DFT results

Experiment gives IrO2 (P42/mnm) a = 4.49, c = 3.14 Å (rutile). When iridium oxide (IrO₂) (space group No. 136) is calculated with GGA-PBEsol, the unit-cell parameter a is 4.480 Å and the lattice constant c is 3.156 Å. When the (110) surface of thortveitite-type Cd2As2O7 (space group C2/m) (5.6 Å film) is calculated with GGA-PBEsol (remark: doubtful: it includes the strain energy of another functional's geometry), the surface formation energy is 0.61 J/m2.